Computed values

reaction WCp2* → W(cyclo[CCHCHCHCH])(Cp)* + H* on W(110) by rev-vdW-DF2 (remark: this method puts whole depositions too far uphill) → reaction energy (each species adsorbed separately) -0.73 eV
C2H6* → 2 CH3* on Ni(111) by r2SCAN+rVV10//rev-vdW-DF2 (remark: not checked against measurements) → reaction energy (each species adsorbed separately) -0.12 eV
elementary step cyclo[CH2CH2CH2CH2CHCH]* → cyclo[CH2CH2CH2CHCHCH]* + H* on the N/Ti-terminated TiN(100) surface by rev-vdW-DF2 (remark: not checked against measurements) → reaction energy (each species adsorbed separately) 0.58 eV
surface reaction BF2_ads → BF_ads + F_ads on single-crystal Rh(211) by rev-vdW-DF2 (remark: not checked against measurements) → reaction energy (each species adsorbed separately) -0.08 eV
*SiH2Br2 → *SiHBr2 + *H on Mo3Si(110) (Si-terminated) by RPBE//rev-vdW-DF2 (remark: not checked against measurements) → reaction energy (each species adsorbed separately) 0.37 eV
H-covered Si(001)-2×1, reaction BH3(g) + H* → BH2* + H2(g) (exchange with a surface group; the two bonds swap partners) at a surface Ge atom next to Si, 2.36 nm² cell by ωB97M-V//r2SCAN+rVV10 (remark: not checked against measurements) → reaction energy (from the separated reactants to the separated products) 0.04 eV
CCHCH2CHCCH2CH2CHO* + O* -> CCHCH2CCCH2CH2CHO* + OH* on Ru (0001) by r2SCAN+rVV10//rev-vdW-DF2 (remark: not checked against measurements) → reaction energy (each species adsorbed separately) 0.02 eV
amorphous MoO3 surface bearing 4.1 OH groups per square nanometer, a model of the native oxide on Mo metal, reaction pyridine → C5H4N* + H* (by C-H scission), 1.46 nm² of surface per supercell by r2SCAN+rVV10 (remark: not checked against measurements; one patch of a glass that a learned potential made) → reaction energy (from the separated reactants to the adsorbed products) -1.05 eV
MoF6* + H* -> MoF5* + HF* on Mo (110) by optB88-vdW//rev-vdW-DF2 (remark: this method puts whole depositions too far uphill; an adsorbed state has a lower form, perhaps behind a barrier) → reaction energy (each species adsorbed separately) -0.08 eV
clean silicon (001) surface with a 2×1 reconstruction, reaction PH3(g) → PH2* + H* (dissociative adsorption; PH2 goes to the Si atom and H to the As atom) at the two atoms of one dimer (bare Si and bare As), slab model with a 2.36 nm² lateral cell by r2SCAN+rVV10 (remark: not checked against measurements) → reaction energy (from the separated reactants to the product) -1.09 eV
amorphous Al2O3 with 7.2 OH/nm², reaction O-H* + MoO2Cl2 → O-MoO2Cl* + HCl at a full inhibitor layer of pivalic acid (bound by tBuCOOH + OH* → C5H9O2* + H2O; 3.6 per nm²), less one molecule per cell,, 1.11 nm² of surface per supercell by optB88-vdW//r2SCAN+rVV10 (remark: not checked against measurements; one patch of a glass that a learned potential made; the slab has a lower form) → reaction energy (from the separated reactants to the separated products) -0.24 eV
surface reaction Hf(NH3)_ads → Hf(NH2)_ads + H_ads on HfN(100), Hf/N termination by r2SCAN+rVV10//rev-vdW-DF2 (remark: this method puts whole depositions too far uphill; the program warned about an electronic state) → reaction energy (each species adsorbed separately) -1.64 eV
the reaction SiH2F2* → SiH2F* + F* on Si-terminated PtSi(011) (axes b < a < c) by rev-vdW-DF2 (remark: not checked against measurements) → reaction energy (each species adsorbed separately) -1.06 eV
H2_ads + Cl_ads -> HCl_ads + H_ads on CoSi2(111) (Si-terminated) by r2SCAN+rVV10//rev-vdW-DF2 (remark: not checked against measurements) → reaction energy (each species adsorbed separately) 0.42 eV
β-Si3N4(0001) with 6.0 NH2 and 6.0 NH per nm², reaction N-H* + Si2Cl6 → N-Si(SiCl3)Cl2* + HCl (first ligand exchange; SiCl3 = trichlorosilyl), 1.50 nm² cell by ωB97M-V//r2SCAN+rVV10 (remark: not checked against measurements; other bonds change too) → reaction energy (from the separated reactants to the separated products) -0.42 eV, reaction energy (from the separated reactants to the adsorbed products, before desorption) -1.20 eV, desorption energy of the gaseous product 0.79 eV
amorphous SiO2 with 4.1 OH per nm², reaction O-[C4H12NSi]* + HfCl4 → O-HfCl3* + [C4H12NSi]Cl at a full inhibitor layer of bis(dimethylamino)dimethylsilane (bound by SiMe2(NMe2)2 + H* → SiC4H12N* + C2H7N; 2.1 per nm²), 1.45 nm² cell by r2SCAN+rVV10 (remark: not checked against measurements; one patch of a glass that a learned potential made; other bonds change too; the slab has a lower form) → reaction energy (from the separated reactants to the adsorbed products) -0.79 eV, reaction energy (from the separated reactants to the separated products) -0.15 eV
silicon-rich hydrogenated amorphous silicon nitride (SiN:H) with 13% H (modelled as Si52N56H16), reaction Si-Si + HF → Si-F + H-Si of one molecule with one Si-Si bond, lowest found in a search over such bonds by r2SCAN on r2SCAN+rVV10 geometries (remark: the same calculation in r2SCAN+rVV10 missed its lab check on reaction energies; the glass is a bond-switching model) → reaction energy (from the free gas and the empty glass, negative if favourable) -1.63 eV
the reaction Co(CO)2* → Co(CO)* + CO* on Co/Si-terminated CoSi(100) precovered with 8.5 SiCl per nm², 1.17 nm² cell by optB88-vdW//rev-vdW-DF2 (remark: this method puts whole depositions too far uphill; the layer rearranges into a higher form than its reference, and a lower one may exist; the search may have missed a lower arrangement of the layer) → reaction energy (each species adsorbed separately) -1.04 eV
surface reaction CHCOH_ads → CCOH_ads + H_ads on single-crystal Cu(111) by RPBE//rev-vdW-DF2 (remark: not checked against measurements) → reaction energy (each species adsorbed separately) 0.82 eV
*CH3CH → *CH2CH + *H on TaSi2(10-12) (Si-terminated) by r2SCAN+rVV10//rev-vdW-DF2 (remark: not checked against measurements) → reaction energy (each species adsorbed separately) -0.18 eV
the reaction C2* → 2 C* on Pt(111) by RPBE//rev-vdW-DF2 (remark: not checked against measurements) → reaction energy (each species adsorbed separately) -1.15 eV
dissociation of adsorbed Al(CH3CH(CH2)CH3)2I into adsorbed Al(CH3CH(CH2)CH3)2 and I on Al-terminated Al3Ta(110) by optB88-vdW//rev-vdW-DF2 (remark: this method puts whole depositions too far uphill) → reaction energy (each species adsorbed separately) 0.05 eV
step in which adsorbed Al(CH3)3F and adsorbed IrF5 react to give adsorbed Al(CH3)2F and adsorbed Ir(CH3)F5 on Al/Ir-terminated IrAl(110) by r2SCAN+rVV10//rev-vdW-DF2 (remark: this method puts whole depositions too far uphill) → reaction energy (each species adsorbed separately) 0.68 eV
GeO2 (amorphous), reaction Ge-O + H2 → Ge-H + H-O of one molecule with one Ge-O bond, for cleavage of one 1.77 Å bond chosen for its low transition- and final-state energies, with attack on Ge bound to 4 O and the leaving O bridging 2 Ge at 114° by r2SCAN+rVV10 (remark: this method missed its lab check on reaction energies; a learned potential made the glass; reducing the cations instead may be far more favourable) → reaction energy (from the free gas and the empty glass, negative if favourable) -0.76 eV
the reaction CHC* → C2* + H* on Ni/Si-terminated NiSi(111) by r2SCAN+rVV10//rev-vdW-DF2 (remark: not checked against measurements) → reaction energy (each species adsorbed separately) -0.16 eV
SiF2I* ⟶ SiF2* + I* dissociation on the mixed Ru/Si-terminated (110) facet of RuSi (CsCl type) by r2SCAN+rVV10//rev-vdW-DF2 (remark: not checked against measurements) → reaction energy (each species adsorbed separately) -0.09 eV
a-SiCN:H (39 at.% H, Si36N22C28H54), reaction Si-N + NH3 → Si-NH2 + H-N of one molecule with one Si-N bond, lowest value found among bonds of this type by r2SCAN on r2SCAN+rVV10 geometries (remark: the same calculation in r2SCAN+rVV10 missed its lab check on reaction energies; the glass is a bond-switching model) → reaction energy (from the free gas and the empty glass, negative if favourable) -0.98 eV
amorphous Ta2O5 with 4.7 OH per nm², reaction O-[C5H13O2Si]* + MoO2Cl2 → O-MoO2Cl* + [C5H13O2Si]Cl at a full inhibitor layer of trimethoxy(propyl)silane (bound by Si(nPr)(OMe)3 + H* → SiC5H13O2* + CH4O; 1.6 per nm²), less one molecule per cell,, 1.27 nm² cell by r2SCAN+rVV10 (remark: not checked against measurements; one patch of a glass that a learned potential made; the separated products may be too high; the slab has a lower form) → reaction energy (from the separated reactants to the separated products) 0.62 eV
decomposition of adsorbed Co(CO)3 to adsorbed Co(CO)2 and adsorbed CO on Al/Co-terminated CoAl(110) by rev-vdW-DF2 (remark: this method puts whole depositions too far uphill) → reaction energy (each species adsorbed separately) -0.70 eV
Si(100)-(2×1):H with one H per dimer atom, reaction TiI4 → TiI3* + I* (opening one of the surface's Si-Si bonds), 1.18 nm² of surface per supercell by r2SCAN+rVV10 (remark: not checked against measurements) → reaction energy (from the separated reactants to the adsorbed products) 0.58 eV
the reaction SiCl2I* → SiClI* + Cl* on Si-terminated ZrSi2(021) (axes c < a < b) by optB88-vdW//rev-vdW-DF2 (remark: not checked against measurements) → reaction energy (each species adsorbed separately) -0.66 eV
the reaction RhCl2* → RhCl* + Cl* on Al/Rh-terminated RhAl(110) by r2SCAN+rVV10//rev-vdW-DF2 (remark: this method puts whole depositions too far uphill) → reaction energy (each species adsorbed separately) 0.18 eV